DFT results

P-31m Ta2N(0001) on Fm-3m Au(111)
functional: r²SCAN+rVV10
work of separation: 4.48 J/m²
shortest distance across: 2.82 Å
contact potential: -0.0285 eV

Pnma TiSi(001) on R-3m LaCuO2(11-20), fit 3
functional: r²SCAN+rVV10
remark: this method failed a lab check: work of separation
work of separation: 1.66 J/m²

R-3m As(0001) covered by P42/mnm MoO2(100), fit 2
functional: r²SCAN+rVV10
work of separation: 0.337 J/m²
shortest distance across: 2.87 Å
contact potential: 1.68 eV

Pm-3m Pd3Sn(111) covered by P6222 NbGe2(0001)
functional: r²SCAN+rVV10
work of separation: 2.86 J/m²
shortest distance across: 2.45 Å
contact potential: -0.469 eV